First-principles data

PBEsol on r2SCAN+rVV10 geometries run on a free-standing (101) film of 8 cation layers cut from polar orthorhombic (Pca21) Hf0.5Zr0.5O2, polar axis c, Hf and Zr in alternate planes, at +3% biaxial strain, with 1 × (OH⁻ added on the positive face and H⁺ added on the negative face) per 39 Å² cell (remark: not checked against measurements; sensitive to the arrangement of H) finished: ΔE_vac (P+ surface minus P− surface) = 1.46 eV
LDA on r2SCAN+rVV10 geometries run on slab model of the orthorhombic Pca21 HfO2 (111) surface (free-standing, 4 cation layers), polar axis c, with 4 H2O taken up on each face and 1 × (H⁺ taken off on the positive face and H⁺ added on the negative face) per 45 Å² cell (remark: not checked against measurements; some molecules are loosely bound and turn easily; sensitive to the arrangement of H) finished: ΔE_vac (P+ surface minus P− surface) = 0.88 eV
HSE06 on r2SCAN+rVV10 geometries run on slab model of the orthorhombic Pca21 ZrO2 (011) surface (free-standing, 8 cation layers), polar axis c, with 1 × (NH2⁻ added on the positive face and H⁺ added on the negative face) per 38 Å² cell (remark: not checked against measurements; sensitive to the arrangement of H) finished: ΔE_vac (P+ surface minus P− surface) = 1.01 eV